First-principles data

| formula | symmetry | functional | convex hull distance ΔE$_{hull}$ [meV per atom] | crystallographic density D$_{x}$ [g/cm^3] |
|---|---|---|---|---|
| tetragonal LiUCl$_{4}$ | I4$_{1}$/a, no. 88 | r²SCAN+U | 16 | 4.38 |